Calculations on C6H3O2NCl2 in No. 2 with r²SCAN+rVV10 yield an electron effective mass of 5.80 electron masses.
With r²SCAN+rVV10, we obtain for Cs2CeHgCl6 in Pmmn a mean Bader basin volume (Cs) of 39.4 Å³, a mean Bader basin volume (Ce) of 17.4 Å³, a mean Bader basin volume (Hg) of 41.1 Å³ and a mean Bader basin volume (Cl) of 33.6 Å³.
Calculations on BBeHf in No. 187 with r2SCAN meta-GGA yield a wavelength (dip in reflectance) of 420 nm and a reflectance (dip in reflectance) of 19 %.
Calculations on KMo2O8Sb in No. 2 with r²SCAN with spin–orbit coupling yield a r2SCAN gap with the coupling of 2.61 eV.
Calculations on MoCrRuPt in Pmmm with r2SCAN meta-GGA yield a volume of 14.3 Å³ per atom.
With r²SCAN+rVV10 shifted to the HSE06 gap, we obtain for Hf2MnNa2Te6 in No. 12 a refractive index at long wavelengths of 3.16, an electronic permittivity of 10.0, a refractive index at 589 nm of 3.19, a birefringence at long wavelengths of 0.610, a birefringence at 589 nm of 0.329 and an onset of direct absorption at 1 per μm of 1.29 eV.
With r²SCAN+rVV10, we obtain for CuFrHfSe3 in No. 11 a mean Bader charge (Fr) of 0.81 e, a mean Bader charge (Cu) of 0.34 e, a mean Bader charge (Hf) of 2.08 e and a mean Bader charge (Se) of -1.08 e.
Calculations on LaRuIn4 in Cmcm with r2SCAN meta-GGA yield a nearest neighbours (Ru–In) of 2.66 Å, a nearest neighbours (In–In) of 2.94 Å and a nearest neighbours (La–In) of 3.35 Å.
With r2SCAN meta-GGA, we obtain for NiRh2Ir8 in C2/m a mean Bader basin volume (Ni) of 9.7 Å³, a mean Bader basin volume (Rh) of 12.8 Å³ and a mean Bader basin volume (Ir) of 14.6 Å³.
Calculations on FeGe2Zr6 in No. 189 with r2SCAN meta-GGA yield a site moments (Fe) of 2.11 μB.
With r2SCAN meta-GGA, we obtain for Nb3TiZr in No. 63 a mean Bader basin volume (Zr) of 16.9 Å³, a mean Bader basin volume (Ti) of 12.6 Å³ and a mean Bader basin volume (Nb) of 21.3 Å³.
Calculations on LiNdP4O12 in C2/c with r2SCAN meta-GGA yield a bulk over shear modulus of 1.63, a longitudinal sound speed of 5.62 km/s, a transverse sound speed of 3.27 km/s, a mean sound speed of 3.62 km/s, a Debye temperature of 462 K and a minimum lattice thermal conductivity of 1.2 W/(m K).
With r2SCAN meta-GGA, we obtain for Sr2AuZn3 in Fmmm a reflectance (450 nm) of 63 %, a reflectance (550 nm) of 63 %, a reflectance (633 nm) of 64 % and a reflectance (650 nm) of 67 %.
Calculations on pinchite (Cl2Hg5O4) with r2SCAN meta-GGA yield a hole mass (along b) of 0.75 m_e, a hole mass (along a) of 1.8 m_e and a hole mass (along c) of 6.8 m_e.
With r²SCAN+rVV10, we obtain for Cl6NaSrTm in No. 163 a formation energy of -2.63 eV per atom.
Calculations on AlAuTi2 in No. 123 with r2SCAN meta-GGA yield a formation energy of -0.45 eV per atom.